Computed values

* TiFePd2 (space group I4/mmm): PBEsol+DMFT maximum dynamically screened moment of a d shell in the paramagnetic state 2.379 Bohr magnetons, highest instantaneous on-site magnetic moment of the d electrons 2.629 Bohr magnetons
* PtNiAl2 (space group P4/mmm), P4/mmm ordering, 33% unlike pairs: PBEsol+DMFT maximum dynamically screened moment of a d shell in the paramagnetic state 0.039 Bohr magnetons, highest instantaneous on-site magnetic moment of the d electrons 0.930 Bohr magnetons, m*/m_band 1.079
* MnOsCo6Ga4 (space group I4/mmm): PBEsol+DMFT maximum dynamically screened moment of a d shell in the paramagnetic state 1.833 Bohr magnetons, highest instantaneous on-site magnetic moment of the d electrons 2.644 Bohr magnetons, m*/m_band 2.189
* NaLi2Rh3S6 (space group R-3): PBEsol+DMFT maximum dynamically screened moment of a d shell in the paramagnetic state 0.041 Bohr magnetons, highest instantaneous on-site magnetic moment of the d electrons 1.157 Bohr magnetons
* Co2IrSi2 (space group P3m1): PBEsol+DMFT maximum dynamically screened moment of a d shell in the paramagnetic state 0.663 Bohr magnetons, highest instantaneous on-site magnetic moment of the d electrons 1.585 Bohr magnetons, m*/m_band 1.395
* TiFe6Ge4Si2 (space group P6/mmm), +3% axial strain in the [1-100] direction: PBEsol+DMFT maximum dynamically screened moment of a d shell in the paramagnetic state 0.927 Bohr magnetons, highest instantaneous on-site magnetic moment of the d electrons 1.884 Bohr magnetons, m*/m_band 2.178
* La2Mn2O5 (space group Pbam), +3% shear deformation between [001] and [010]: PBEsol+DMFT maximum dynamically screened moment of a d shell in the paramagnetic state 4.614 Bohr magnetons, highest instantaneous on-site magnetic moment of the d electrons 4.657 Bohr magnetons
* TiNbO4 (space group C2/m): PBEsol+DMFT maximum dynamically screened moment of a d shell in the paramagnetic state 0.282 Bohr magnetons, highest instantaneous on-site magnetic moment of the d electrons 1.445 Bohr magnetons, m*/m_band 1.396